DFT results

ScSCl in Pmmn was studied in HSE06+D3, where its volume equals 23.7 Å³/atom.

Within HISS, BaNiSe3 in P63/mmc is found to have a volume of 24.6 Å³/atom.

Within HSE06, Mo5Ge3 in I4/mcm (ε_[001] = -0.75%, uniaxial) is found to have a computed band gap of 0.00 eV. In the lab, unstrained Mo5Ge3 (I4/mcm) shows a band gap of 0 eV (metallic, no gap).

Within rev-vdW-DF2, InHO in P-1 is found to have a lattice constant a of 3.433 Å, a lattice constant b of 3.441 Å, a lattice constant c of 9.191 Å, a density of 4.661 g/cm³ and a mean distance to the nearest neighbour of 1.676 Å.